Computed values

[rSCAN] GaAl3As3Sb [Pm, monoclinic] (remark: doubtful: it includes the strain energy of another functional's geometry): mixing energy relative to Al4As3Sb and Ga4As3Sb in the Pmm2 structure = 2.095 meV atom⁻¹